r2SCAN run on NaCsC2 (#57) finished: elastic constant C44 = 12.9 GPa, elastic constant C55 = 6.3 GPa, elastic constant C66 = 8.3 GPa
r²SCAN+rVV10 run on C13H10CdFNO5 (#2) finished: elastic constant C11 = 56.2 GPa, elastic constant C12 = 9.7 GPa, elastic constant C13 = 10.0 GPa, elastic constant C22 = 24.8 GPa, elastic constant C23 = 13.7 GPa, elastic constant C33 = 15.9 GPa
r2SCAN run on MnSiB (P21/m) finished: elastic constant C11 = 503 GPa, elastic constant C12 = 111 GPa, elastic constant C13 = 74.2 GPa, elastic constant C22 = 323 GPa, elastic constant C23 = 164 GPa, elastic constant C33 = 381 GPa
r2SCAN run on Au3Pd2Mg2 (#12) finished: elastic constant C11 = 178 GPa, elastic constant C12 = 118 GPa, elastic constant C13 = 95.4 GPa, elastic constant C22 = 155 GPa, elastic constant C23 = 102 GPa, elastic constant C33 = 182 GPa
r2SCAN run on zinc orthotitanate (#12) finished: elastic constant C44 = 73.2 GPa, elastic constant C55 = 78.6 GPa, elastic constant C66 = 37.9 GPa, elastic constant C15 = -79.2 GPa, elastic constant C25 = -42.9 GPa, elastic constant C35 = -79.3 GPa
r2SCAN run on HfY5N6 (#12) finished: elastic constant C44 = 140 GPa, elastic constant C55 = 141 GPa, elastic constant C66 = 138 GPa, elastic constant C15 = -2.8 GPa, elastic constant C25 = 2.6 GPa, elastic constant C35 = -0.6 GPa
r2SCAN run on La2(SeO3)3 (Pnma) finished: elastic constant C44 = 13.3 GPa, elastic constant C55 = 35.8 GPa, elastic constant C66 = 21.8 GPa
r2SCAN run on ZrTiO4 (P21212) finished: elastic constant C44 = 74.6 GPa, elastic constant C55 = 83.1 GPa, elastic constant C66 = 114 GPa